Relaxed structures from a DFT study of Cr on Si's site at the perfect 60° dislocation in Si (Fd-3m)

They can include metastable forms and reference structures, such as a clean host or a free molecule. Learned potentials proposed many of the starting structures, and made any amorphous part.

The defect in the dipole's cell (CrSi575, charge -1, net moment 3 μB), relaxed in r2SCAN:
576
Lattice="18.2425 -18.9558 -1.0481 21.6862 18.9558 0.6063 0 0 15.3992" pbc="T T T"
Si 23.892 -0.388 -0.192
Si 26.057 0.446 -0.24
Si 17.628 -2.76 -0.062
Si 19.818 -16.201 0.011
Si 22.105 -15.401 0.023
Si 22.267 -5.916 0.048
Si 15.479 -3.597 0.006
Si 22.119 -3.548 -0.036
Si 24.332 -2.73 -0.019
Si 15.472 -15.43 0.066
Si 15.635 -13.08 0.134
Si 22.274 -13.032 0.071
Si 24.548 -12.266 0.111
Si 17.841 -12.249 0.089
Si 17.892 -9.889 0.106
Si 24.597 -9.87 0.108
Si 20.103 -9.081 0.082
Si 13.5 -6.835 0.145
Si 20.055 -6.716 0.05
Si 26.848 -6.635 0.12
Si 15.641 -5.951 0.087
Si 29.103 -3.262 0.131
Si 11.298 -3.181 0.143
Si 13.539 -9.153 0.175
Si 26.852 -9.063 0.166
Si 29.096 -5.726 0.183
Si 11.341 -9.889 0.342
Si 10.891 -0.932 0.331
Si 31.537 -2.598 0.374
Si 9.128 -6.148 0.48
Si 38.787 -0.423 0.516
Si 32.204 -0.275 0.469
Si 34.492 0.405 0.53
Si 6.914 -6.793 0.599
Si 9.143 -3.861 0.586
Si 34.939 2.737 0.724
Si 4.989 -2.748 0.755
Si 30.806 3.833 0.901
Si 33.026 6.761 0.885
Si 5.432 -0.412 0.97
Si 7.707 0.31 1.038
Si 1.139 0.412 0.975
Si 30.813 6.117 1.013
Si 8.399 2.62 1.133
Si 28.601 9.855 1.132
Si 28.698 3.013 1.278
Si 10.841 3.292 1.34
Si 10.841 5.747 1.295
Si 26.468 6.764 1.285
Si 13.086 9.067 1.314
Si 26.411 9.094 1.279
Si 24.303 13.063 1.344
Si 24.47 3.577 1.45
Si 17.678 5.913 1.428
Si 24.308 5.928 1.376
Si 13.094 6.64 1.357
Si 19.89 6.709 1.422
Si 19.837 9.073 1.396
Si 15.342 9.869 1.374
Si 22.05 9.875 1.368
Si 22.096 12.235 1.393
Si 15.387 12.265 1.376
Si 17.662 13.026 1.415
Si 24.456 15.415 1.418
Si 29.208 0.746 1.484
Si 15.623 2.726 1.491
Si 22.318 2.747 1.522
Si 17.831 3.547 1.506
Si 17.825 15.396 1.466
Si 20.113 16.19 1.478
Si 13.975 -0.458 1.673
Si 20.554 -0.41 1.713
Si 16.113 0.389 1.659
Si 22.737 0.406 1.713
Si 27.209 -0.294 1.798
Si 18.752 -15.401 1.948
Si 18.761 -3.564 1.878
Si 25.549 -3.498 1.943
Si 14.376 -2.808 1.926
Si 20.946 -2.758 1.865
Si 16.514 -16.237 1.971
Si 18.928 -13.04 2.003
Si 21.167 -12.238 1.997
Si 21.22 -9.869 2.006
Si 16.799 -9.094 2.037
Si 23.458 -9.078 2.023
Si 16.742 -6.741 2.012
Si 23.422 -6.698 1.985
Si 18.925 -5.925 1.967
Si 25.656 -5.881 2.023
Si 12.364 -3.909 2.046
Si 27.788 -2.61 2.004
Si 14.586 -12.257 2.071
Si 14.616 -9.921 2.097
Si 27.975 -9.914 2.11
Si 30.228 -6.604 2.132
Si 12.434 -6.191 2.123
Si 10.235 -9.168 2.304
Si 32.52 -5.87 2.251
Si 32.642 -3.483 2.29
Si 10.229 -6.868 2.365
Si 34.987 -2.756 2.357
Si 35.5 -0.425 2.447
Si 31.322 0.684 2.422
Si 5.865 -5.969 2.547
Si 8.123 -2.954 2.546
Si 37.768 0.38 2.464
Si 5.936 -3.641 2.647
Si 33.981 3.623 2.68
Si 10.844 -0.898 2.776
Si 31.782 2.953 2.777
Si 34.07 5.95 2.78
Si 2.184 -0.398 2.9
Si 4.473 0.405 2.938
Si 8.565 -0.671 2.959
Si 4.95 2.743 2.995
Si 29.714 6.823 2.975
Si 29.696 9.125 3.034
Si 7.297 3.466 3.06
Si 7.42 5.859 3.093
Si 27.557 6.007 3.206
Si 9.709 6.604 3.196
Si 11.963 9.914 3.219
Si 25.32 9.912 3.2
Si 25.348 12.244 3.247
Si 12.148 2.626 3.32
Si 27.65 3.672 3.277
Si 14.285 5.88 3.303
Si 21.012 5.916 3.35
Si 16.52 6.695 3.339
Si 23.199 6.724 3.3
Si 16.481 9.075 3.307
Si 23.14 9.078 3.284
Si 18.72 9.862 3.321
Si 18.771 12.231 3.336
Si 21.012 13.03 3.329
Si 25.551 2.782 3.396
Si 14.394 3.496 3.379
Si 21.179 3.557 3.428
Si 21.186 15.391 3.391
Si 23.43 16.22 3.37
Si 12.688 0.306 3.501
Si 18.995 2.749 3.451
Si 17.226 -0.421 3.623
Si 19.392 0.402 3.611
Si 23.898 -0.397 3.685
Si 26.055 0.47 3.685
Si 22.109 -3.555 3.814
Si 17.637 -2.765 3.793
Si 24.322 -2.741 3.835
Si 19.819 -16.199 3.863
Si 15.475 -15.432 3.912
Si 22.102 -15.395 3.873
Si 22.272 -13.029 3.921
Si 17.844 -12.252 3.939
Si 20.102 -9.085 3.93
Si 20.051 -6.72 3.897
Si 15.642 -5.955 3.942
Si 22.263 -5.922 3.897
Si 15.49 -3.6 3.851
Si 11.22 -2.999 3.856
Si 15.636 -13.077 3.977
Si 24.545 -12.264 3.959
Si 17.891 -9.891 3.956
Si 24.594 -9.871 3.957
Si 26.85 -9.07 4.016
Si 13.514 -6.872 4.049
Si 26.843 -6.645 3.971
Si 29.095 -5.755 4.035
Si 29.087 -3.306 3.985
Si 13.545 -9.182 4.054
Si 11.339 -9.906 4.197
Si 31.524 -2.645 4.214
Si 9.136 -6.099 4.317
Si 32.157 -0.33 4.325
Si 6.922 -6.758 4.442
Si 9.136 -3.8 4.41
Si 38.802 -0.43 4.378
Si 34.462 0.403 4.374
Si 5.013 -2.75 4.62
Si 34.937 2.738 4.575
Si 33.018 6.742 4.738
Si 1.131 0.415 4.824
Si 30.808 3.784 4.77
Si 5.529 -0.424 4.861
Si 30.803 6.082 4.861
Si 7.875 0.288 4.976
Si 8.431 2.626 4.994
Si 28.6 9.89 4.979
Si 10.847 5.751 5.149
Si 26.433 6.84 5.096
Si 26.398 9.153 5.107
Si 10.856 3.3 5.199
Si 24.298 5.941 5.223
Si 13.098 6.641 5.208
Si 13.088 9.068 5.164
Si 19.836 9.074 5.246
Si 15.346 9.864 5.227
Si 22.049 9.878 5.217
Si 22.096 12.239 5.244
Si 15.392 12.256 5.23
Si 24.309 13.059 5.197
Si 15.61 2.727 5.336
Si 28.715 2.962 5.252
Si 24.445 3.587 5.305
Si 17.673 5.912 5.277
Si 19.887 6.709 5.271
Si 17.666 13.018 5.267
Si 17.834 15.384 5.321
Si 24.47 15.415 5.278
Si 20.116 16.184 5.33
Si 22.297 2.753 5.368
Si 17.824 3.543 5.354
Si 13.843 -0.502 5.494
Si 16.009 0.378 5.491
Si 22.695 0.409 5.546
Si 20.537 -0.414 5.556
Si 18.76 -3.571 5.733
Si 20.942 -2.76 5.717
Si 27.245 -0.32 5.663
Si 16.514 -16.234 5.822
Si 18.754 -15.404 5.801
Si 23.417 -6.703 5.837
Si 18.93 -5.93 5.819
Si 12.292 -3.738 5.809
Si 25.54 -3.505 5.795
Si 14.379 -2.81 5.763
Si 18.927 -13.042 5.856
Si 14.595 -12.276 5.926
Si 21.166 -12.241 5.85
Si 21.218 -9.872 5.858
Si 16.801 -9.096 5.888
Si 23.456 -9.083 5.874
Si 16.747 -6.741 5.863
Si 12.388 -6.063 5.938
Si 25.651 -5.888 5.876
Si 27.787 -2.637 5.858
Si 14.63 -9.95 5.956
Si 27.975 -9.914 5.961
Si 30.23 -6.611 5.989
Si 10.241 -9.145 6.144
Si 32.521 -5.874 6.103
Si 32.642 -3.487 6.147
Si 10.222 -6.843 6.205
Si 34.99 -2.759 6.204
Si 35.489 -0.426 6.295
Si 37.765 0.382 6.312
Si 31.377 0.655 6.282
Si 5.882 -5.958 6.404
Si 8.186 -2.951 6.42
Si 29.091 0.885 6.387
Si 5.981 -3.628 6.512
Si 34 3.624 6.541
Si 31.811 2.944 6.643
Si 34.075 5.95 6.633
Si 2.159 -0.398 6.739
Si 4.431 0.414 6.752
Si 4.947 2.746 6.839
Si 29.709 6.849 6.809
Si 8.768 -0.726 6.916
Si 7.296 3.479 6.902
Si 7.418 5.867 6.939
Si 29.701 9.148 6.871
Si 27.503 6.17 7.027
Si 9.708 6.607 7.046
Si 27.574 3.886 7.055
Si 23.195 6.734 7.15
Si 23.141 9.086 7.134
Si 11.964 9.91 7.072
Si 25.324 9.914 7.061
Si 25.361 12.248 7.103
Si 12.152 2.595 7.179
Si 25.558 2.797 7.227
Si 14.393 3.486 7.234
Si 14.284 5.873 7.156
Si 21.011 5.918 7.2
Si 16.519 6.69 7.193
Si 16.48 9.071 7.161
Si 18.72 9.859 7.174
Si 18.769 12.228 7.191
Si 21.01 13.026 7.182
Si 21.178 15.387 7.245
Si 23.417 16.217 7.217
Si 18.988 2.75 7.3
Si 21.17 3.558 7.28
Si 17.21 -0.419 7.442
Si 12.754 0.28 7.425
Si 19.381 0.401 7.447
Si 23.816 -0.399 7.505
Si 25.956 0.445 7.483
Si 17.626 -2.76 7.638
Si 19.819 -16.203 7.718
Si 22.105 -15.404 7.727
Si 22.26 -5.923 7.749
Si 15.477 -3.597 7.706
Si 22.106 -3.557 7.664
Si 24.313 -2.735 7.683
Si 15.481 -15.435 7.771
Si 15.637 -13.083 7.837
Si 22.273 -13.034 7.774
Si 17.842 -12.251 7.79
Si 24.547 -12.269 7.813
Si 17.89 -9.891 7.807
Si 24.594 -9.874 7.809
Si 20.101 -9.085 7.782
Si 13.5 -6.833 7.845
Si 20.049 -6.721 7.75
Si 26.843 -6.644 7.823
Si 15.641 -5.95 7.787
Si 29.093 -3.299 7.842
Si 11.299 -3.177 7.842
Si 13.541 -9.151 7.875
Si 26.85 -9.071 7.868
Si 29.096 -5.753 7.889
Si 11.341 -9.881 8.04
Si 10.893 -0.929 8.03
Si 31.534 -2.631 8.066
Si 9.129 -6.142 8.18
Si 38.782 -0.424 8.245
Si 32.209 -0.321 8.209
Si 34.49 0.396 8.244
Si 6.914 -6.784 8.3
Si 9.144 -3.856 8.286
Si 34.949 2.731 8.432
Si 4.99 -2.75 8.457
Si 30.793 3.846 8.596
Si 33.025 6.77 8.579
Si 5.433 -0.413 8.671
Si 7.708 0.309 8.738
Si 1.137 0.408 8.69
Si 30.81 6.131 8.695
Si 29.036 0.931 8.844
Si 8.399 2.619 8.833
Si 28.597 9.867 8.834
Si 28.623 3.183 8.968
Si 10.842 3.291 9.041
Si 10.842 5.746 8.995
Si 26.426 6.838 8.991
Si 13.088 9.064 9.016
Si 26.392 9.148 8.982
Si 24.306 13.056 9.048
Si 24.442 3.59 9.14
Si 17.679 5.914 9.13
Si 24.29 5.942 9.072
Si 13.095 6.637 9.058
Si 19.892 6.71 9.124
Si 19.838 9.073 9.098
Si 15.344 9.866 9.079
Si 22.051 9.876 9.071
Si 22.097 12.235 9.095
Si 15.388 12.261 9.087
Si 17.664 13.023 9.122
Si 24.458 15.41 9.12
Si 15.623 2.727 9.192
Si 22.297 2.752 9.216
Si 17.831 3.548 9.209
Si 17.825 15.393 9.182
Si 20.112 16.188 9.186
Si 13.976 -0.456 9.376
Si 20.526 -0.412 9.414
Si 27.172 -0.283 9.429
Si 16.114 0.39 9.364
Si 22.695 0.41 9.412
Si 18.757 -3.567 9.579
Si 25.545 -3.489 9.641
Si 14.377 -2.807 9.627
Si 20.94 -2.758 9.567
Si 16.506 -16.239 9.683
Si 18.747 -15.402 9.653
Si 18.925 -13.041 9.706
Si 21.165 -12.238 9.699
Si 21.219 -9.87 9.707
Si 16.795 -9.099 9.738
Si 23.457 -9.078 9.723
Si 16.738 -6.745 9.712
Si 23.421 -6.696 9.686
Si 18.922 -5.928 9.668
Si 25.655 -5.876 9.724
Si 12.365 -3.906 9.747
Si 27.784 -2.596 9.699
Si 14.575 -12.264 9.769
Si 14.611 -9.927 9.796
Si 27.974 -9.917 9.812
Si 30.227 -6.613 9.841
Si 12.436 -6.189 9.822
Si 10.238 -9.162 10.003
Si 32.513 -5.864 9.959
Si 32.621 -3.472 10.013
Si 31.129 0.71 10.024
Si 10.231 -6.862 10.065
Si 34.969 -2.751 10.065
Si 8.124 -2.954 10.247
Si 35.435 -0.413 10.197
Si 37.728 0.383 10.183
Si 5.866 -5.969 10.251
Si 5.938 -3.641 10.349
Si 33.956 3.609 10.37
Si 10.845 -0.898 10.476
Si 31.753 2.936 10.46
Si 34.057 5.939 10.473
Si 2.191 -0.402 10.606
Si 4.478 0.403 10.64
Si 8.567 -0.671 10.659
Si 4.952 2.741 10.698
Si 29.717 6.832 10.667
Si 29.7 9.133 10.73
Si 7.299 3.465 10.761
Si 7.42 5.858 10.794
Si 27.534 6.093 10.892
Si 9.709 6.602 10.897
Si 11.963 9.908 10.921
Si 25.319 9.915 10.925
Si 12.149 2.626 11.021
Si 27.607 3.789 10.964
Si 14.286 5.879 11.005
Si 16.522 6.693 11.043
Si 23.199 6.725 11.009
Si 16.482 9.074 11.012
Si 23.14 9.078 10.989
Si 18.722 9.86 11.025
Si 18.773 12.228 11.041
Si 25.349 12.246 10.96
Si 21.014 13.027 11.032
Si 25.544 2.809 11.067
Si 14.396 3.496 11.081
Si 21.179 3.558 11.134
Si 21.013 5.916 11.055
Si 21.188 15.388 11.096
Si 23.433 16.215 11.074
Si 12.688 0.306 11.203
Si 18.996 2.749 11.155
Si 17.228 -0.421 11.331
Si 19.394 0.403 11.322
Si 26.053 0.496 11.336
Si 23.901 -0.382 11.351
Si 22.115 -3.549 11.512
Si 17.637 -2.766 11.495
Si 24.327 -2.725 11.535
Si 19.819 -16.198 11.563
Si 15.444 -15.436 11.612
Si 22.102 -15.394 11.573
Si 22.272 -13.028 11.621
Si 17.834 -12.254 11.639
Si 20.1 -9.084 11.631
Si 20.052 -6.718 11.597
Si 15.64 -5.958 11.642
Si 22.265 -5.917 11.597
Si 15.49 -3.602 11.552
Si 11.221 -2.999 11.557
Si 15.622 -13.081 11.677
Si 24.545 -12.263 11.659
Si 17.888 -9.892 11.656
Si 24.594 -9.87 11.657
Si 26.848 -9.068 11.716
Si 13.512 -6.876 11.749
Si 26.84 -6.643 11.672
Si 29.087 -5.752 11.733
Si 29.076 -3.306 11.685
Si 13.54 -9.187 11.754
Si 11.335 -9.916 11.894
Si 31.478 -2.6 11.916
Si 9.137 -6.1 12.019
Si 6.924 -6.763 12.144
Si 9.136 -3.801 12.111
Si 38.796 -0.428 12.076
Si 31.889 -0.232 12.07
Si 34.294 0.422 12.088
Si 5.015 -2.751 12.322
Si 34.894 2.734 12.28
Si 33.008 6.73 12.432
Si 1.128 0.416 12.521
Si 30.768 3.753 12.452
Si 30.798 6.052 12.543
Si 5.536 -0.425 12.561
Si 7.879 0.288 12.677
Si 8.433 2.625 12.694
Si 28.686 2.822 12.744
Si 28.605 9.883 12.682
Si 10.848 5.751 12.85
Si 26.452 6.82 12.836
Si 26.407 9.138 12.83
Si 10.857 3.3 12.899
Si 24.308 5.937 12.929
Si 13.098 6.641 12.91
Si 13.088 9.067 12.867
Si 19.838 9.071 12.95
Si 15.344 9.867 12.927
Si 22.051 9.874 12.922
Si 22.099 12.235 12.947
Si 15.388 12.262 12.933
Si 24.311 13.057 12.908
Si 15.612 2.726 13.039
Si 24.46 3.583 13.003
Si 17.675 5.909 12.98
Si 19.89 6.706 12.977
Si 17.664 13.021 12.967
Si 17.826 15.388 13.023
Si 24.473 15.412 12.983
Si 20.111 16.185 13.028
Si 22.311 2.754 13.071
Si 17.828 3.541 13.059
Si 13.844 -0.503 13.197
Si 27.323 -0.221 13.237
Si 16.01 0.377 13.196
Si 22.737 0.414 13.247
Si 20.569 -0.409 13.261
Si 18.766 -3.569 13.433
Si 20.949 -2.758 13.417
Si 16.5 -16.233 13.515
Si 18.745 -15.403 13.496
Si 21.165 -12.238 13.549
Si 23.426 -6.691 13.536
Si 18.931 -5.928 13.518
Si 12.292 -3.741 13.51
Si 25.567 -3.47 13.49
Si 14.378 -2.812 13.463
Si 27.804 -2.558 13.54
Si 18.924 -13.041 13.553
Si 14.58 -12.282 13.626
Si 21.22 -9.868 13.557
Si 16.798 -9.098 13.588
Si 23.459 -9.075 13.573
Si 16.748 -6.742 13.563
Si 12.386 -6.067 13.638
Si 25.66 -5.864 13.575
Si 14.626 -9.955 13.656
Si 27.975 -9.91 13.66
Si 30.226 -6.6 13.688
Si 10.241 -9.155 13.843
Si 32.514 -5.852 13.797
Si 32.623 -3.457 13.84
Si 10.221 -6.851 13.904
Si 34.975 -2.745 13.897
Si 35.443 -0.406 13.96
Si 37.736 0.386 13.992
Si 5.883 -5.962 14.106
Si 8.186 -2.953 14.12
Si 31.011 0.686 14.106
Si 5.982 -3.632 14.213
Si 33.946 3.61 14.242
Si 31.752 2.907 14.342
Si 34.058 5.935 14.331
Si 2.165 -0.396 14.431
Si 4.435 0.416 14.448
Si 4.949 2.748 14.537
Si 29.736 6.826 14.505
Si 8.768 -0.728 14.617
Cr 28.669 1.216 14.556
Si 7.297 3.481 14.601
Si 7.419 5.869 14.638
Si 29.704 9.129 14.571
Si 27.663 3.744 14.698
Si 27.567 6.056 14.73
Si 9.708 6.61 14.745
Si 23.146 9.079 14.838
Si 11.962 9.918 14.771
Si 25.332 9.901 14.776
Si 25.365 12.239 14.812
Si 12.152 2.594 14.879
Si 25.582 2.791 14.927
Si 14.393 3.486 14.934
Si 14.283 5.872 14.856
Si 21.018 5.914 14.904
Si 16.518 6.69 14.892
Si 23.205 6.725 14.856
Si 16.479 9.07 14.859
Si 18.718 9.859 14.873
Si 18.768 12.227 14.888
Si 21.008 13.026 14.88
Si 21.178 15.386 14.94
Si 23.416 16.221 14.914
Si 18.999 2.748 15.003
Si 21.184 3.553 14.985
Si 17.222 -0.418 15.142
Si 12.751 0.279 15.125
Si 19.399 0.4 15.148
